DFT results

| formula | space group | method | atomic volume [Å3/atom] |
|---|---|---|---|
| In8Pb2AsP3 | Pm | vdW-DF2 | 30.4 |
| Ba4TiRuO8 | Cmmm | MACE-MPA-0 (machine-learned potential) | 15.9 |